Calculated properties

When Co1 Nb1 Ta1 Ti1 in #216 is calculated with RPA@r2SCAN, the formation energy is -0.04 eV per atom. We ran MACE-MPA-0 (machine-learned potential) on Gd2HfN2S2 in I4/mmm and found that its formation energy is -1.85 eV per atom. We ran MS-B86bl on IrRhIn4 in P4/mmm and found that its formation energy is -0.23 eV per atom. When Ag2 Si2 Zn1 in #12 is calculated with DFT (PBEsol), the formation energy is 0.21 eV per atom. We ran MACE-MPA-0 (machine-learned potential) on Al3 Cr4 Ta1 in #123 and found that its formation energy is -0.01 eV per atom. When B3 In3 P1 Sb5 in #25 is calculated with HSE06 hybrid DFT (remark: doubtful: it includes the strain energy of another functional's geometry), the formation energy is 0.67 eV per atom. When La1 Pb3 Se4 in #65 is calculated with MACE-MPA-0 (machine-learned potential) (remark: doubtful: it relaxed to a cell whose proportions differ from the given one's by over 8%), the formation energy is -0.91 eV per atom. We ran DFT (PBEsol) on Cr1 Mn2 S6 Ti1 in #146 (remark: not the ground state) and found that its formation energy is -0.85 eV per atom.